First-principles data

Compound  Case  Method  Remark  Oxygen-17 isotropic hyperfine coupling (HFC) [MHz]  Oxygen-17 principal hyperfine parameter A of smallest magnitude [MHz]  Oxygen-17 principal hyperfine parameter A of intermediate magnitude [MHz]  Principal ¹⁷O hyperfine coupling constant of largest magnitude [MHz]
amorphous InGaZnO4 of low density (5.53 g/cm³)  O atom (neighbours In at 2.06 Å (which has 6 O), In at 2.12 Å (5 O), In at 2.13 Å (6 O); 3.21 Å from the defect) at an O vacancy (charge +1; the missing O was bonded to 3 In and 1 Ga; nearest metals In at 1.7 Å, Ga at 2.0 Å, In at 2.5 Å, In at 2.5 Å and Zn at 3.3 Å)  r²SCAN  not checked against measurements; a learned potential made the glass; this form is never the stable one in HSE06  -37.7  -28.2  -28.5  -56.4